formula & symmetry & system & functional & ionization potential (IP) [eV] \\
\hline
Fr2VOF5 & I4mm & (100) surface, 6.3 Å film & HISS+SOC & 9.39 \\